Calculated properties

Within GGA-PBEsol, wurtzite MgS (space group P6₃mc) is found to have a theoretical width of the largest electronic gap close to EF of 3.316 eV and a theoretical highest occupied to lowest unoccupied eigenvalue gap of 3.316 eV.

the N₂SiZn (112̄0) surface (space group P3m1) (7.7-Å-thick slab) was studied in LDA, where its ionization potential (IP) equals 5.6 eV.